Q: What does r²SCAN give for tetragonal LaZr2Pt2 (I4/mmm, tetragonal)?
A: The average partial charge on lanthanum by Bader partitioning is 1.39 e, the average partial charge on zirconium by Bader partitioning is 1.47 e and the average partial charge on platinum by Bader partitioning is -2.17 e.

Task: estimate the r²SCAN+rVV10 result for KMgSb (P4/nmm).
Answer: average partial charge on potassium by Bader partitioning 0.75 e, average partial charge on magnesium by Bader partitioning 1.54 e and average partial charge on antimony by Bader partitioning -2.29 e

Q: What does r²SCAN+rVV10 give for GeTeSe (Immm)?
A: The average partial charge on germanium by Bader partitioning is 0.69 e, the average partial charge on tellurium by Bader partitioning is -0.13 e and the average partial charge on selenium by Bader partitioning is -0.56 e.

Q: What does r²SCAN give for monoclinic Pd8Cu3 (C2/m, monoclinic)?
A: The average partial charge on palladium by Bader partitioning is -0.11 e and the average partial charge on copper by Bader partitioning is 0.28 e.

Task: estimate the r²SCAN result for monoclinic Sr3CaNi (P2_1/m, monoclinic).
Answer: average partial charge on strontium by Bader partitioning 0.74 e, average partial charge on calcium by Bader partitioning -0.80 e and average partial charge on nickel by Bader partitioning -1.42 e

Q: What does r²SCAN give for orthorhombic Pd8Bi2P (Immm, orthorhombic)?
A: The average partial charge on palladium by Bader partitioning is -0.16 e, the average partial charge on bismuth by Bader partitioning is 0.57 e and the average partial charge on phosphorus by Bader partitioning is 0.16 e.

Task: estimate the r²SCAN result for rhombohedral Sc3RhZn8 (R3m, rhombohedral).
Answer: average partial charge on scandium by Bader partitioning 1.49 e, average partial charge on rhodium by Bader partitioning -0.89 e and average partial charge on zinc by Bader partitioning -0.45 e

Task: estimate the r²SCAN+U result for monoclinic Sr3YFe2O8 (Cm, monoclinic).
Answer: average partial charge on strontium by Bader partitioning 1.59 e, average partial charge on yttrium by Bader partitioning 2.19 e, average partial charge on iron by Bader partitioning 1.91 e and average partial charge on oxygen by Bader partitioning -1.35 e

Task: estimate the r²SCAN+rVV10 result for Ca4Pd3Bi8 (P-4m2).
Answer: average partial charge on calcium by Bader partitioning 1.38 e, average partial charge on palladium by Bader partitioning -0.74 e and average partial charge on bismuth by Bader partitioning -0.41 e

Task: estimate the r²SCAN+rVV10 result for orthorhombic Au2SiTe3 (Imm2, orthorhombic).
Answer: average partial charge on gold by Bader partitioning -0.26 e, average partial charge on silicon by Bader partitioning 0.66 e and average partial charge on tellurium by Bader partitioning -0.05 e

Q: What does r²SCAN give for tetragonal Sc2NiZnC (P4/mmm, tetragonal)?
A: The average partial charge on scandium by Bader partitioning is 1.59 e, the average partial charge on nickel by Bader partitioning is -0.26 e, the average partial charge on zinc by Bader partitioning is -1.20 e and the average partial charge on carbon by Bader partitioning is -1.72 e.

Task: estimate the r²SCAN result for monoclinic Hf2TiNi2Pd2As4 (Pm, monoclinic).
Answer: average partial charge on hafnium by Bader partitioning 1.74 e, average partial charge on titanium by Bader partitioning 1.42 e, average partial charge on nickel by Bader partitioning -0.15 e, average partial charge on palladium by Bader partitioning -0.46 e and average partial charge on arsenic by Bader partitioning -0.92 e

Q: What does r²SCAN+rVV10 give for Ni3P2Se8 (P-3m1)?
A: The average partial charge on nickel by Bader partitioning is 0.44 e, the average partial charge on phosphorus by Bader partitioning is 0.51 e and the average partial charge on selenium by Bader partitioning is -0.29 e.

Task: estimate the r²SCAN result for orthorhombic Ta6Cr5Fe (Immm, orthorhombic).
Answer: average partial charge on tantalum by Bader partitioning 0.42 e, average partial charge on chromium by Bader partitioning -0.29 e and average partial charge on iron by Bader partitioning -1.03 e

Task: estimate the r²SCAN+U result for orthorhombic NiAlF5 (Immm, orthorhombic).
Answer: average partial charge on nickel by Bader partitioning 1.55 e, average partial charge on aluminum by Bader partitioning 2.65 e and average partial charge on fluorine by Bader partitioning -0.84 e

Q: What does r²SCAN give for cubic YScFe4 (F-43m, cubic)?
A: The average partial charge on yttrium by Bader partitioning is 1.42 e, the average partial charge on scandium by Bader partitioning is 1.39 e and the average partial charge on iron by Bader partitioning is -0.70 e.

Q: What does r²SCAN give for rhombohedral RbZn2In2F7 (R32, rhombohedral)?
A: The average partial charge on rubidium by Bader partitioning is 0.93 e, the average partial charge on zinc by Bader partitioning is 1.45 e, the average partial charge on indium by Bader partitioning is 0.85 e and the average partial charge on fluorine by Bader partitioning is -0.79 e.

Task: estimate the r²SCAN+U result for monoclinic BaV4O9 (P2/c, monoclinic).
Answer: average partial charge on barium by Bader partitioning 1.71 e, average partial charge on vanadium by Bader partitioning 2.15 e and average partial charge on oxygen by Bader partitioning -1.14 e

Q: What does r²SCAN give for monoclinic TiNb2Pd8 (C2/m, monoclinic)?
A: The average partial charge on titanium by Bader partitioning is 1.57 e, the average partial charge on niobium by Bader partitioning is 1.43 e and the average partial charge on palladium by Bader partitioning is -0.55 e.

Q: What does r²SCAN+U give for AgCoF4 (C2/m)?
A: The average partial charge on silver by Bader partitioning is 0.85 e, the average partial charge on cobalt by Bader partitioning is 1.97 e and the average partial charge on fluorine by Bader partitioning is -0.71 e.

Q: What does r²SCAN give for rhombohedral Sr2Au6AlSi (R-3m, rhombohedral)?
A: The average partial charge on strontium by Bader partitioning is 1.50 e, the average partial charge on gold by Bader partitioning is -1.02 e, the average partial charge on aluminum by Bader partitioning is 1.98 e and the average partial charge on silicon by Bader partitioning is 1.15 e.

Q: What does r²SCAN give for cubic Cu2PtAl (F-43m, cubic)?
A: The average partial charge on copper by Bader partitioning is -0.01 e, the average partial charge on platinum by Bader partitioning is -1.98 e and the average partial charge on aluminum by Bader partitioning is 2.00 e.

Q: What does r²SCAN+rVV10 give for monoclinic NbV2S6 (C2/m, monoclinic)?
A: The average partial charge on niobium by Bader partitioning is 1.95 e, the average partial charge on vanadium by Bader partitioning is 1.56 e and the average partial charge on sulfur by Bader partitioning is -0.84 e.

Q: What does r²SCAN+rVV10 give for monoclinic Rb2Li2ThS4 (C2/m, monoclinic)?
A: The average partial charge on rubidium by Bader partitioning is 0.81 e, the average partial charge on lithium by Bader partitioning is 0.87 e, the average partial charge on thorium by Bader partitioning is 2.35 e and the average partial charge on sulfur by Bader partitioning is -1.43 e.